Simulation summary

4H-SiC (P63mc), vacancy of Si, 4H polytype, charge -2, spin 1, on the quasi-cubic site of Si, about Cs symmetry, nucleus: Si with 4 C at 1.83 to 1.90 Å, 1.83 Å from the atom with the most spin by PBEsol on HSE06 geometries (remark: not fully relaxed) => atomic spin population (Voronoi partitioning) 0.015 electrons
diamond cubic Si, C interstitial neighboring substitutional Sn, charge +1, spin 1/2, about Cs symmetry, nucleus: Sn with 4 Si at 2.55 to 2.70 Å, part of the defect, 3.88 Å from the atom with the most spin by r²SCAN on HSE06 geometries (remark: sensitive to the k-mesh) => atomic spin population (Voronoi partitioning) 0.001 electrons
ferroelectric orthorhombic HfO<sub>2</sub>, F replacing O, charge 0, spin 1/2, on the O site with 3 Hf at a mean 2.10 Å, about C1 symmetry, nucleus: Hf with 6 O at 2.06 to 2.38 Å and 1 F at 2.19 Å, with the most spin by hybrid DFT (HSE06) (remark: this charge is never the stable one; the electron may be partly the host's own) => atomic spin population (Voronoi partitioning) 0.276 electrons, integrated s spin density inside the atomic PAW sphere 0.002 electrons, p-orbital spin population in the atom's PAW sphere 0.003 electrons, integrated d spin density inside the atomic PAW sphere 0.242 electrons